Computed values

AsPS3 (space group Ima2)
functional: r2SCAN+rVV10 and r2SCAN
strongest Raman line: 483 cm-1
strongest Raman line percent of area: 18
strongest Raman line efficiency: 1400 ×10⁻⁹ per cm per sr
total Raman efficiency: 7600 ×10⁻⁹ per cm per sr
mean electronic permittivity: 4.92

InS (space group Pnnm)
functional: r²SCAN
strongest Raman line: 146 cm-1
strongest Raman line percent of area: 59
strongest Raman line efficiency: 8800 ×10⁻⁹ per cm per sr
total Raman efficiency: 15000 ×10⁻⁹ per cm per sr
mean electronic permittivity: 7.84

SnP2Se3S3 (space group R3)
functional: r2SCAN+rVV10 and r2SCAN
strongest Raman line: 188 cm-1
strongest Raman line percent of area: 35
strongest Raman line efficiency: 11000 ×10⁻⁹ per cm per sr
total Raman efficiency: 31000 ×10⁻⁹ per cm per sr
mean electronic permittivity: 7.41

GeO2N (space group Pm)
functional: r2SCAN+rVV10 and r2SCAN
strongest Raman line: 479 cm-1
strongest Raman line percent of area: 33
strongest Raman line efficiency: 120 ×10⁻⁹ per cm per sr
total Raman efficiency: 360 ×10⁻⁹ per cm per sr
mean electronic permittivity: 2.58

SiTe (space group Cm)
functional: r2SCAN+rVV10 and r2SCAN
strongest Raman line: 80 cm-1
strongest Raman line percent of area: 90
strongest Raman line efficiency: 360000 ×10⁻⁹ per cm per sr
total Raman efficiency: 400000 ×10⁻⁹ per cm per sr
mean electronic permittivity: 10.32

CaZnO2 (calcium zinc oxide) (space group Pnma)
functional: r²SCAN
strongest Raman line: 432 cm-1
strongest Raman line percent of area: 33
strongest Raman line efficiency: 77 ×10⁻⁹ per cm per sr
total Raman efficiency: 230 ×10⁻⁹ per cm per sr
mean electronic permittivity: 4.02

BaSe3 (space group P-421m)
functional: r2SCAN+rVV10 and r2SCAN
strongest Raman line: 239 cm-1
strongest Raman line percent of area: 44
strongest Raman line efficiency: 8800 ×10⁻⁹ per cm per sr
total Raman efficiency: 20000 ×10⁻⁹ per cm per sr
mean electronic permittivity: 7.25

Y2WO6 (yttrium tungsten oxide) (space group P212121)
functional: r²SCAN
strongest Raman line: 832 cm-1
strongest Raman line percent of area: 30
strongest Raman line efficiency: 270 ×10⁻⁹ per cm per sr
total Raman efficiency: 910 ×10⁻⁹ per cm per sr
mean electronic permittivity: 4.30